DFT results

Sr10As4O3 in No. 139 by r2SCAN+rVV10 -> bulk elastic modulus 49 GPa
lanthanum rhodium tin arsenide La2Rh4SnAs3 in No. 115 by DFT (r2SCAN) -> unscreened Drude plasma frequency ħω_p 3.44 eV, minimum unscreened plasma energy over polarizations 2.78 eV, lowest plasmon energy 14.22 eV, plasmonic FOM (−Re ε/Im ε) at 633 nm 0.00, percentage of solar radiation absorbed by an opaque slab 47 %, fraction of daylight transmitted by a 10-nm-thick film 33 %
intermetallic MgRhPtAl in No. 216 by DFT (r2SCAN) -> optical reflectivity R at 450 nm 39 %, optical reflectivity R at 550 nm 52 %, optical reflectivity R at 633 nm 56 %, optical reflectivity R at 650 nm 55 %
ScHfGe2 in Amm2 by DFT (r2SCAN) -> mean atomic volume 18.5 Å^3/atom